Calculated properties

Q: What does SevenNet-0 (machine-learned potential) give for Ba2Pb4HfO8 (space group I4/mmm, No. 139) (remark: doubtful: the cell and its end members may not have kept one structure)?
A: The energy relative to the composition-weighted average of Ba6HfO8 and Pb6HfO8 in their Fm-3m forms is -6.379 meV atom⁻¹.